Computed values

compound & symmetry & theory & remark & result \\
\hline
cubic K2O(110) grown on perovskite CaSnO3(100) & - & r2SCAN+rVV10 & - & work of separation 1.24 J/m²; shortest distance across 2.03 Å; interface dipole -1.80 eV \\
L12 NbRh3(100) on top of monoclinic As2Te3(001) & - & r2SCAN+rVV10 with HSE06 band edges & this method failed a lab check: a barrier's change between two metals on one substrate & electron barrier -0.0583 eV; hole barrier 0.723 eV \\
Fm-3m BaF2(110) on I-42d CuGaS2(110) & - & r2SCAN+rVV10 & - & work of separation 0.474 J/m²; shortest distance across 1.82 Å; interface dipole -1.85 eV \\
cubic LaZn(110) grown on hexagonal La(0001) & - & r2SCAN+rVV10 & - & work of separation 1.64 J/m²; shortest distance across 3.03 Å; contact potential -0.220 eV \\
trigonal Pr2O2S(0001)/orthorhombic YF3(101) heterointerface & - & r2SCAN+rVV10 with HSE06 band edges & 4f levels left out & valence offset (film less substrate) 4.36 eV; conduction offset (film less substrate) -2.08 eV \\
vertical WS2/PdS2 heterostructure of monolayers & - & r2SCAN+rVV10 & - & binding energy 16.6 meV/Å²; spacing 3.24 Å; interface dipole 0.0383 eV \\
cubic ZnS(110) grown on tetragonal AgGaS2(101) & - & r2SCAN+rVV10 & - & work of separation 0.714 J/m²; shortest distance across 2.33 Å; interface dipole 0.101 eV \\
cubic CaS(100) grown on orthorhombic Cs2Se3(010) & - & r2SCAN+rVV10 & - & work of separation 0.352 J/m²; shortest distance across 3.25 Å; interface dipole 1.30 eV \\
ferroelectric orthorhombic HfO2(110) grown on rhombohedral MgTiO3(10-14) & - & r2SCAN+rVV10 & - & work of separation 2.03 J/m²; shortest distance across 1.96 Å; interface dipole -0.811 eV \\
hexagonal Ba4Ta2O9(0001)/hexagonal GdInO3(11-20) heterointerface & - & r2SCAN+rVV10 with HSE06 band edges & 4f levels left out & valence offset (film less substrate) -0.0482 eV; conduction offset (film less substrate) 2.01 eV \\
orthorhombic Ag2SiO3(001)/hexagonal BeO(11-20) heterointerface & - & r2SCAN+rVV10 with HSE06 band edges & - & valence offset (film less substrate) 1.47 eV; conduction offset (film less substrate) -6.11 eV \\
hexagonal Nd(0001) grown on monoclinic Ag2SiS3(10-1) & - & r2SCAN+rVV10 & - & shortest distance across 2.69 Å; interface dipole -1.33 eV \\
tetragonal Au4 In2 La1 & #139 & r2SCAN & - & density 12.96 g/cm³; energy above competing phases 18 meV/atom; cohesive energy 3.77 eV/atom; states at Fermi level 0.29 per eV per atom \\
LaGa2Al2 & I4/mmm & r2SCAN & - & bulk modulus 78 GPa \\
orthorhombic Ag2O3(010)/cubic CdSe(110) heterointerface & - & r2SCAN+rVV10 with HSE06 band edges & - & valence offset (film less substrate) -1.03 eV; conduction offset (film less substrate) -0.719 eV \\
hexagonal Ti2AlC(0001) grown on trigonal BaMg2P2(10-11) & - & r2SCAN+rVV10 & this method failed a lab check: work of separation & work of separation 1.79 J/m² \\
vertical WSTe/MoSe2 heterostructure of monolayers & - & HSE06 with r2SCAN's spin-orbit shift & - & calculated lower sheet's gap 1.79 eV; calculated upper sheet's gap 1.65 eV \\
fcc Pt(111) grown on cubic Na2Se(110), lattice match 3 & - & r2SCAN+rVV10 & - & shortest distance across 2.52 Å; interface dipole 2.50 eV \\
rock-salt PaAs(100) on top of hexagonal CuAlO2(10-10) & - & r2SCAN+rVV10 with HSE06 band edges & this method failed a lab check: a barrier's change between two metals on one substrate & electron barrier 1.16 eV; hole barrier 2.34 eV \\
tetragonal Pb2ZrTiO6(110) [perovskite (100)] grown on chalcopyrite MgGeAs2(001) & - & r2SCAN+rVV10 & - & work of separation 1.09 J/m²; shortest distance across 2.00 Å; interface dipole -1.28 eV \\
defect chalcopyrite ZnIn2Se4(100) grown on cubic KMgF3(100) & - & r2SCAN+rVV10 & - & work of separation 0.173 J/m²; shortest distance across 2.95 Å; interface dipole -0.150 eV \\
Fm-3m Pb(111) on R-3m KYS2(0001), fit 2 & - & r2SCAN+rVV10 & - & shortest distance across 3.53 Å; interface dipole 1.68 eV \\
orthorhombic NiSi(001) grown on tetragonal AlInP2(100) [zincblende (110)] & - & r2SCAN+rVV10 & this method failed a lab check: work of separation & work of separation 1.68 J/m² \\
α-V2C(010) grown on rhombohedral Ga2O3(0001) & - & r2SCAN+rVV10 & - & shortest distance across 1.87 Å; interface dipole -0.221 eV \\